DFT results

A neutral Y_Zn center (14-fold site) in MgY3Zn4 (R-3m, rhombohedral) (32-atom host supercell) was studied in HSE06, where its electronic density of states near the Fermi level (within about 0.4 eV) equals 0.539 states/eV per atom.
Within r2SCAN, a Cd_Li center in Li2Cu2TeO6 (C2/m, monoclinic) (sublattice concentration 1/8) is found to have a lattice parameter along the a axis of 5.761 angstrom, a b lattice parameter of 8.641 angstrom, a unit cell dimension c of 5.437 angstrom, a mean distance between the dopant and its 4 nearest neighbours of 2.231 angstrom and a relative change in volume per atom of 3.706 %.